When Ca2MgO3 (11-20) (P-3m1, trigonal) (8.1 Å thick layer) is calculated with DFT-LDA (remark: doubtful: it includes the strain energy of another functional's geometry), the E_surf is 1.92 J m⁻².
When Sn2STe (010) (Pmc21, orthorhombic) (13.8 Å thick layer) is calculated with hybrid DFT (HSE06) (remark: doubtful: the cells may differ in a second way, such as a distortion that only some of them made, so their differences needn't come from the stated change), the E_surf is 0.23 J m⁻².
We ran DFT (r2SCAN) on the (100) surface of Ni6SiS2 (I4mm) (3.5 Å film) and found that its E_surf is 1.39 J m⁻².
When Nb4Ru5Zn (110) (P4/mmm, tetragonal) (4.4 Å thick layer) is calculated with DFT (PBEsol), the E_surf is 2.21 J m⁻².
We ran r2SCAN+rVV10 on Cs2Ge3Te5 (010) (C2/m, monoclinic) (4.3 Å thick layer) and found that its E_surf is 0.24 J m⁻².
We ran DFT-LDA on CaAlAsO (11-20) (P63mc, hexagonal) (7.8 Å thick layer) (remark: doubtful: it includes the strain energy of another functional's geometry) and found that its E_surf is 0.95 J m⁻².
When Mg3PdAu (001) (Cmcm, orthorhombic) (9.4 Å thick layer) is calculated with PET-OMat-S (machine-learned potential), the E_surf is 0.84 J m⁻².
We ran MACE-MPA-0 (machine-learned potential) on SrMgAg2Zn2 (11-20) (P-3m1, trigonal) (9.0 Å thick layer) and found that its E_surf is 0.70 J m⁻².
When Mg2Cd3Se2Te3 (100) (Imm2, orthorhombic) (6.7 Å thick layer) is calculated with r2SCAN+rVV10 (remark: doubtful: it includes the strain energy of another functional's geometry), the E_surf is 0.45 J m⁻².
We ran DFT (r2SCAN) on CaMg2AsSb (11-20) (P3m1, trigonal) (9.0 Å thick layer) and found that its E_surf is 0.75 J m⁻².
We ran hybrid DFT (HSE06) on MgRuIrSn (110) (F-43m, cubic) (6.7 Å thick layer) (remark: doubtful: it includes the strain energy of another functional's geometry) and found that its E_surf is 1.91 J m⁻².
When TiAuAl (11-20) (P-6m2, hexagonal) (6.5 Å thick layer) is calculated with r2SCAN+SOC (remark: doubtful: it includes the strain energy of another functional's geometry), the E_surf is 1.81 J m⁻².